Simulation summary

| compound | space group | functional | result |
|---|---|---|---|
| Sr5CaSe6 | #12 | r2SCAN+rVV10 | number of electrons in occupied 4p states per Se atom 5.5; selenium 4p band centre (filled states only, valence band top at zero) -1.24 eV |
| HfNiRhZn | #119 | r²SCAN | number of electrons in occupied 5d states per Hf atom 3.2; E_F-referenced center of mass of the occupied Hf 5d partial DOS -3.01 eV; number of electrons in occupied 3d states per Ni atom 8.9; E_F-referenced center of mass of the occupied Ni 3d partial DOS -2.13 eV; number of electrons in occupied 4d states per Rh atom 8.4; E_F-referenced center of mass of the occupied Rh 4d partial DOS -2.99 eV |
| Ca3Pd4In2 | #12 | r²SCAN | number of electrons in occupied 4d states per Pd atom 9.5; E_F-referenced center of mass of the occupied Pd 4d partial DOS -2.94 eV; number of electrons in occupied 5s states per In atom 1.4; E_F-referenced center of mass of the occupied In 5s partial DOS -5.77 eV; number of electrons in occupied 5p states per In atom 2.5; E_F-referenced center of mass of the occupied In 5p partial DOS -2.44 eV |
| Ba2Cu2CmNbO8 | #123 | r2SCAN+U | number of electrons in occupied 5p states per Ba atom 5.9; barium 5p band centre (filled states only, valence band top at zero) -11.74 eV; number of electrons in occupied 3d states per Cu atom 9.2; copper 3d band centre (filled states only, valence band top at zero) -4.19 eV; Cm 6d orbital occupancy per atom 1.2; occupied Cm 6d band center relative to the VBM -3.67 eV |
| La2Ni3Al9 | #15 | r²SCAN | number of electrons in occupied 3p states per Al atom 2.1; E_F-referenced center of mass of the occupied Al 3p partial DOS -3.84 eV |
| VCrRuGa | #216 | r²SCAN | number of electrons in occupied 4s states per Ga atom 1.1; E_F-referenced center of mass of the occupied Ga 4s partial DOS -7.79 eV; number of electrons in occupied 4p states per Ga atom 2.5; E_F-referenced center of mass of the occupied Ga 4p partial DOS -3.77 eV |
| Sr4AsNTe | #63 | r2SCAN+rVV10 | number of electrons in occupied 5s states per Te atom 1.8; tellurium 5s band centre (filled states only, valence band top at zero) -11.61 eV; number of electrons in occupied 5p states per Te atom 5.3; tellurium 5p band centre (filled states only, valence band top at zero) -3.33 eV |
| C6H18Cl4P2Si | #14 | r2SCAN+rVV10 | number of electrons in occupied 3p states per Si atom 2.2; number of electrons in occupied 2p states per C atom 3.6; carbon 2p band centre (filled states only, valence band top at zero) -4.08 eV; number of electrons in occupied 3p states per P atom 2.8; number of electrons in occupied 1s states per H atom 0.6; hydrogen 1s band centre (filled states only, valence band top at zero) -4.58 eV |
| ScMnPt2 | #139 | r²SCAN | number of electrons in occupied 3d states per Sc atom 1.9; E_F-referenced center of mass of the occupied Sc 3d partial DOS -3.20 eV; number of electrons in occupied 3d states per Mn atom 5.4; E_F-referenced center of mass of the occupied Mn 3d partial DOS -3.50 eV; number of electrons in occupied 5d states per Pt atom 9.0; E_F-referenced center of mass of the occupied Pt 5d partial DOS -3.88 eV |
| AuSn | I4/mmm | r²SCAN | number of electrons in occupied 5d states per Au atom 9.6; E_F-referenced center of mass of the occupied Au 5d partial DOS -4.79 eV; number of electrons in occupied 5s states per Sn atom 1.7; E_F-referenced center of mass of the occupied Sn 5s partial DOS -6.95 eV; number of electrons in occupied 5p states per Sn atom 2.5; E_F-referenced center of mass of the occupied Sn 5p partial DOS -3.42 eV |
| Tl2CdTiO4 | #31 | r2SCAN+rVV10 | number of electrons in occupied 3d states per Ti atom 2.1; titanium 3d band centre (filled states only, valence band top at zero) -3.23 eV; number of electrons in occupied 2p states per O atom 5.0; oxygen 2p band centre (filled states only, valence band top at zero) -2.74 eV |
| Y2Pd4InGa3 | #115 | r²SCAN | number of electrons in occupied 5p states per In atom 2.2; E_F-referenced center of mass of the occupied In 5p partial DOS -3.37 eV; number of electrons in occupied 4s states per Ga atom 1.2; E_F-referenced center of mass of the occupied Ga 4s partial DOS -6.79 eV; number of electrons in occupied 4p states per Ga atom 2.3; E_F-referenced center of mass of the occupied Ga 4p partial DOS -2.98 eV |